amorphous In-Zn oxide (In:Zn = 1:5), H atom (neighbours Zn at 1.57 Å (which has 3 O), Zn at 1.74 Å (3 O); nearest O at 2.41 and 2.48 Å) at an O vacancy with one H 2.0 Å away (charge 0; as H on metal; the missing O was bonded to 4 Zn; the metals nearest to the vacant site are Zn at 1.9 Å, Zn at 1.9 Å, Zn at 2.3 Å, Zn at 2.4 Å and Zn at 3.4 Å) by DFT-r2SCAN (remark: a learned potential made the glass; it may ionize in a larger cell; this form is never the stable one in HSE06) → s-channel spin population in the atom's projector augmented-wave sphere 0.013 electrons
alpha-aluminium oxide, Zr$_{Al}$-F$_{O}$ associate, charge +1, spin 1/2, about C1 symmetry, nucleus: O with 4 Al at 1.89 to 2.02 Å, 3.04 Å from the atom with the most spin by DFT-HSE06 → p-projected spin magnetization within the atom's PAW sphere 0.004 electrons
moly disilicide (I4/mmm, No. 139), vacancy-mediated migration of Pd, at a Si lattice site with a paired Si vacancy, rich limits bounded by the pure elements or by spontaneously forming vacancies, no competing compounds included by PBEsol on r²SCAN geometries (remark: the same calculation in r2SCAN missed its lab check; may not be converged with the cell's size; an upper bound; diffusion in real samples may be far faster) → Mo-rich activation energy for diffusion via equilibrium vacancies 2.53 eV, Si-rich activation energy for diffusion via equilibrium vacancies 3.43 eV
an O vacancy near the interface of nitrided SiO2 on 4H-SiC(11-20), 2.6 Å into the amorphous SiO2 from interface 1, at a site bonded to 2 Si, Fermi level at the VBM of 4H-SiC, against O2 molecules by DFT-HSE06 (remark: one site in one model; its rebonding leaves an atom further out short of a bond; not converged with the cell's size; not checked against measurements) → E$_f$ (q = +2) 5.69 eV